zincblende gallium phosphide (110) (film thickness 7.8 Å) was studied in PBE+D3 (remark: doubtful: it includes the strain energy of another functional's geometry), where its surface energy equals 0.97 J/m2. As measured, the (110) surface of GaP (F-43m) has a surface energy of 1.9 J/m² (zinc-blende, (110) face).
ordered Sn0.2Ge0.8S0.2Te0.8 (11-20) in R3m, rhombohedral (film thickness 4.2 Å) was studied in WC, where its surface energy equals 0.29 J/m2.
TlNi2Se2 (101) in I4/mmm, tetragonal (film thickness 7.3 Å) was studied in DFT-PBEsol, where its surface energy equals 0.47 J/m2.
The (100) surface of MgGeO3 in C2/m (12.4 Å film) was studied in revPBE (remark: doubtful: it includes the strain energy of another functional's geometry), where its surface energy equals 0.11 J/m2.
Within WC, the (010) surface of monoclinic ZrO2 in P21/c (7.8 Å film) (remark: doubtful: it includes the strain energy of another functional's geometry) is found to have a surface energy of 2.62 J/m2. Experimentally, ZrO2 (monoclinic, P21/c) has a mean surface energy of 1.9 J/m² (surface enthalpy, derived from calorimetric data).
Within DFT-r2SCAN, the (100) surface of FeCoNi in C2/m (17.8 Å film) (remark: doubtful: it includes the strain energy of another functional's geometry) is found to have a surface energy of 2.03 J/m2.
AlGaInSb3 (11-20) in P3m1, trigonal (film thickness 4.4 Å) was studied in PBE+D3(BJ), where its surface energy equals 0.53 J/m2.
2H-gallium antimonide (11-20) (film thickness 6.4 Å) was studied in SevenNet-0 (machine-learned potential), where its surface energy equals 0.31 J/m2.
Within DFT-PBEsol, CoFe2 (010) in Fmmm, orthorhombic (film thickness 6.0 Å) is found to have a surface energy of 2.75 J/m2.
Y3LaO6 (11-20) in P3m1, trigonal (film thickness 5.6 Å) was studied in DFT-PBEsol, where its surface energy equals 1.38 J/m2.
Within PBEsol+D3, CsCl-type rubidium iodide (110) in Pm-3m, cubic (film thickness 15.4 Å) is found to have a surface energy of 0.28 J/m2.
Within PET-OMat-S (machine-learned potential), iron diantimonide (001) in Pnnm, orthorhombic (film thickness 5.0 Å) is found to have a surface energy of 0.78 J/m2.
Within WC, the (11-20) surface of Cd2SSe in R3m (8.6 Å film) (remark: doubtful: it includes the strain energy of another functional's geometry) is found to have a surface energy of 0.34 J/m2.
Within MACE-MPA-0 (machine-learned potential), CsCl-type PtAl (110) (film thickness 13.0 Å) is found to have a surface energy of 0.84 J/m2.
Within DFT-PBE, beta-germanium nitride (0001) in P6_3/m, hexagonal (film thickness 7.7 Å) (remark: doubtful: it includes the strain energy of another functional's geometry) is found to have a surface energy of 1.93 J/m2.
Within r2SCAN+D4, the (101) surface of α-cristobalite SiO2 in P41212 (8.0 Å film) (remark: doubtful: it includes the strain energy of another functional's geometry) is found to have a surface energy of 1.28 J/m2. As measured, SiO2 (phase not stated) has a mean surface energy of 0.2577 J/m² (powder, filler surface in air, sum of dispersion and polar components, gravimetric wetting measurement).
L12 Co3Ta (111) in Pm-3m, cubic (film thickness 6.2 Å) was studied in DFT-PBEsol, where its surface energy equals 3.14 J/m2.
Within vdW-DF-cx, the (100) surface of LaPdGa3 in I-4m2 (8.5 Å film) (remark: doubtful: it includes the strain energy of another functional's geometry) is found to have a surface energy of 1.33 J/m2.
ordered Sc0.4In0.4Al0.2N (100) in C2/m, monoclinic (film thickness 18.3 Å) was studied in DFT-PBEsol, where its surface energy equals 2.65 J/m2.
Within DFT-PBEsol, Ti2LaKO6 (100) in I-42m, tetragonal (film thickness 10.9 Å) is found to have a surface energy of 0.94 J/m2.
antifluorite lithium telluride (111) (film thickness 7.4 Å) was studied in DFT (LDA) (remark: doubtful: it includes the strain energy of another functional's geometry), where its surface energy equals 0.34 J/m2.
Within DFT-PBE, ordered Sb2Se1.5Te1.5 (010) in C2/m, monoclinic (film thickness 6.2 Å) is found to have a surface energy of 0.38 J/m2.
Mo3W2Ta (010) in Cmm2, orthorhombic (film thickness 6.7 Å) was studied in DFT-PBEsol, where its surface energy equals 3.26 J/m2.
Within DFT-r2SCAN, ordered Cd0.5Zn0.5Se (11-20) in R3m, rhombohedral (film thickness 16.8 Å) (remark: doubtful: it includes the strain energy of another functional's geometry) is found to have a surface energy of 0.33 J/m2.